Q: What does r²SCAN+U give for Cu₃MgV₄O₁₄ (P1) (remark: the magnetic order is undecided)?
A: The net magnetization is 0.05 μ_B/atom.

Task: estimate the derived from the RPA on formation and cohesion (on r²SCAN's orbitals) result for K2NiF4-type Ba₂ZrO₄.
Answer: RPA-calculated energy of formation per atom of oxygen -5.93 eV

Q: What does r²SCAN+U give for CeNi(BO3)2 (R-3)?
A: The bulk modulus B is 151 GPa.

Task: estimate the r²SCAN result for the (101̄0) face of Zr₅CuSn₃ (P6₃/mcm).
Answer: surface energy γ 1.44 J/m^2

Q: What does r²SCAN give for Sc3Co2Al9 (Immm)?
A: The D_calc is 3.62 g/cc, the decomposition energy ΔEd (compound minus competing phases) is 101 meV atom⁻¹, the cohesive energy is 4.28 eV/atom and the D(EF) is 0.23 per eV per atom.

Task: estimate the r²SCAN result for MnGa₃ (P4₂/mnm).
Answer: theoretical Eg 0.00 eV

Task: estimate the HSE result for HfZrO₄ (P1̄).
Answer: theoretical smallest direct gap 5.47 eV

Q: What does r²SCAN give for the (120) face of Cd₅TeSe₄ (I4̄)?
A: The ionisation energy is 5.84 eV.

Q: What does r²SCAN give for TiTa₈ (I4/mmm) (remark: the magnetic order is undecided)?
A: The largest atomic magnetic moment is 0.55 μ_B, the saturation magnetisation μ_0M_s is 0.00 T, the absolute value of the spin polarization at EF is 0.00 % and the FM stabilisation energy against the most favourable competing order is -7 meV per magnetic atom.

Task: estimate the PBEsol+DMFT at 600 K with U = 5 eV and a fixed double counting result for Heusler Rh₂NiSn (u: 5.0, double counting: fixed, bands: pbesol, kelvin: 600).
Answer: magnetic-ion share of the DMFT DOS at the gap edge where that share is smaller (0 if gapless or if a wide band sets the gap) 0.00 %

Task: estimate the r²SCAN result for TaNb₅C₆ (C2/m).
Answer: D_calc 8.84 g/cc, decomposition energy ΔEd (compound minus competing phases) 10 meV atom⁻¹, cohesive energy 7.80 eV/atom and D(EF) 0.33 per eV per atom

Task: estimate the r²SCAN result for LaScSb (I4/mmm).
Answer: theoretical Eg 0.00 eV

Q: What does r²SCAN give for ZnBeSi₂N₄ (Pc)?
A: The formation energy from the elements is -1.15 eV/atom.

Task: estimate the HSE result for LiFeAlH6 (R3).
Answer: theoretical Eg 3.23 eV

Task: estimate the r²SCAN+rVV10 result for Mn3N (P6322).
Answer: net magnetization 0.00 μ_B/atom

Q: What does r²SCAN+rVV10 give for the (001) face of Al₂SnGeS₆ (Fdd2) (remark: may be polar)?
A: The surface energy γ is 0.46 J/m^2.